Computed values

According to PBEsol ΔSCF on HSE06 geometries, an In atom (bonded to 5 O at 2.09 to 2.33 Å; 3.8 Å from the defect's centre; 4.1 Å into the amorphous InGaZn4O7 from the interface) at a Zn vacancy with added H (charge +2; spin moment 1 μB; 2.5 Å into the amorphous InGaZn4O7 from the interface) in a stack of amorphous HfO2 on amorphous InGaZn4O7 (remark: atoms' shifts narrowly missed their lab check; one small model of the interface; includes a wider rearrangement of the stack; atoms move off their sites; the passivant doesn't stay bonded at the defect) has an initial-state contribution to the In 3d core-level shift relative to the same atom without the defect of -0.15 eV and an In 3d ΔBE, final-state part (with defect minus without, same atom) of 0.00 eV.